formula, space group, case, theory, remark, result
ordered AlSb₀.₅As₀.₅, P4̄m2, "Bᵢ, chemically ordered alloy", DD-RSH-CAM, a lower state may be missing; this method missed its lab check, q_max (stable charge states) 1 e; minimum stable charge q_min -1 e
the reaction SiCl4* → SiCl3* + Cl* on Si-terminated tetragonal WSi2(112) precovered with 4.8 Cl per nm², -, 1.24 nm² cell, r2SCAN+rVV10//rev-vdW-DF2, "the same calculation in rev-vdW-DF2 missed its lab check on clean surfaces' barriers; the barrier may be too high, as the path starts above the reactants' lowest state; the surface itself rearranges; the layer rearranges into a higher form than its reference, and a lower one may exist", E_a from the adsorbed reactant 1.86 eV; E_TS relative to the gas-phase reactant 1.57 eV
gaseous ReBr4, -, name: rhenium tetrabromide, G0W0@ωB97X-D3(BJ)//ωB97X-D3(BJ), not checked against measurements, "negative of the energy of occupied level 19 relative to vacuum, counted from the highest, degenerate levels grouped 24.7 eV"
Ni, Fm3̄m, "suspended 0.47 nm diameter [111]-oriented nanowire, periodic cell of 10 atoms, current parallel to the wire, at 300 K", GGA-PBEsol, not checked against measurements; a lower magnetic state may have been missed, ballistic conductance at E − E_F = -0.2 eV 2.53 G₀; ballistic conductance at E − E_F = -0.1 eV 2.44 G₀; ballistic conductance at E − E_F = +0.1 eV 3.71 G₀; ballistic conductance at E − E_F = +0.2 eV 4.04 G₀
first-order saddle point on the gas-phase protolysis pathway from W(OH)Cl₅ + H₂O to W(OH)₂Cl₄ + HCl, -, via the spin-singlet route, ωB97X-D3(BJ), -, length of the breaking W–Cl bond 2.80 angstrom; Mayer bond order of the breaking W–Cl bond 0.49; length of the breaking H–O bond 1.31 angstrom; Mayer bond order of the breaking H–O bond 0.27; length of the developing tungsten–oxygen bond 2.02 angstrom; Mayer's bond order for the nascent tungsten-oxygen bond 0.86
TiN(111) slab capped by a complete layer of NH in place of the next N plane, -, "O atom (bonded to Ti of the surface; accepting an H bond from N) of reacted O3 (split into HO2 (with H from the slab, on Ti) and O (on Ti)), adsorbed at a surface density of 1.08 × 10¹⁴ per cm²", r2SCAN on r2SCAN+rVV10 geometries, an idealized termination; other products may be lower, "Bader atomic charge q(O) in the electronic ground state -0.99 e; final-state Bader charge of O, including the core-hole charge -0.64 e; number of electrons gained by the adsorbate on core-hole formation from Bader analysis, which overestimates the charge transfer 0.61"
the gas-phase dissociative electron attachment e⁻ + SeH(NHtBu) → Se(NHtBu)⁻ + H, -, -, ωB97M-V//ωB97X-D3(BJ), not checked against measurements, thermochemical threshold at 0 K 1.35 eV
amorphous Ga2O3, -, "Ga atom (neighbours O at 1.87, 2.00, 2.05 and 2.06 Å; H at 1.52 Å; nearest metal Ga at 3.03 Å; 1.52 Å from the defect) at an O vacancy with one H 2.5 Å away (charge -1; as H on metal; the missing O was bonded to 3 Ga; the metals nearest to the vacant site are Ga at 1.1 Å, Ga at 1.6 Å, Ga at 2.5 Å, Ga at 3.1 Å and Ga at 3.4 Å)", LAK ΔSCF on r2SCAN geometries, "not checked against measurements; a learned potential made the glass; metals trap two of the electrons; without the cell's charged background, about 0.2 eV higher per unit of positive charge", core-electron binding energy shift ΔCEBE of Ga 2p from the Ga mean in the defect-free film -0.48 eV
non-crystalline In₂O₃, -, "In atom (neighbours O at 2.09, 2.13, 2.15, 2.28, 2.31 and 2.35 Å; nearest metal In at 3.16 Å; 2.55 Å from the defect) at interstitial H (charge +1; as a hydroxyl; nearest metals In at 2.6 Å, In at 2.6 Å, In at 2.6 Å, In at 2.7 Å and In at 2.8 Å)", r²SCAN, "not checked against measurements; a learned potential made the glass; without the cell's charged background, about 0.2 eV higher per unit of positive charge; with the core hole its sign may differ", "In 1s binding energy shift without final-state effects, relative to the In average in the defect-free film 0.62 eV; initial-state indium 1s core-electron binding energy minus that of the same atom without the defect 0.39 eV"
a-HfO₂ on a-SiO₂, -, "interstitial H (charge -1; 2.9 Å into the amorphous HfO2 from the interface; nearest its centre are H at 0.0 Å, Hf at 1.9 Å and Hf at 2.1 Å) in a stack", PBEsol on HSE06 geometries, atoms' shifts narrowly missed their lab check; one small model of the interface; includes a wider rearrangement of the stack, "O 1s ΔBE due to the defect (initial state, single atom, r = 3.4 Å from the defect centre) 0.03 eV; Hf 4f ΔBE due to the defect (initial state, single atom, r = 3.4 Å from the defect centre) -0.35 eV; defect-induced ΔE_B(O 1s) (initial state, one atom 3.6 Å from the defect center, lower of 2 distinct values there) -0.39 eV; defect-induced O 1s core-level binding energy shift (initial-state approximation, single atom at 3.6 Å from the defect centre, higher-valued of 2 groups there) -0.19 eV"
bare Co(0001), -, "reaction AlMe2(OiPr) → AlMe(OiPr)* + Me* (dissociative adsorption), 0.84 nm² cell", RPBE//r2SCAN+rVV10, not checked against measurements, "E_ads before reaction (negative = bound) -0.07 eV; reaction energy with the separated reactants as the zero of energy, to the product -0.24 eV; reaction energy at the most stable site found, from separated reactants to product -0.33 eV"
C, Fd-3m, "Mg on C's site next to Si on C's site, charge -1, spin 1/2, about Cs symmetry, nucleus: Si with 4 C at 1.83 to 1.94 Å and 1 Mg at 2.22 Å, part of the defect, 1.94 Å from the atom with the most spin", HSE, -, local spin population from Voronoi analysis 0.017 electrons; integrated p spin density inside the atomic PAW sphere 0.003 electrons; integrated d spin density inside the atomic PAW sphere 0.007 electrons